DFT (r2SCAN) predicts that Li₃Be₂(PO₄)F₄ (I4̄) has a magnetic moment of 0.00 μB/atom.
DFT (r2SCAN) gives SrCaNd2Co4 (P3m1) a calculated density of 5.23 g/cm^3, a formation energy with respect to competing phases of 31 meV per atom and a density of states at the Fermi energy of 0.42 per eV per atom.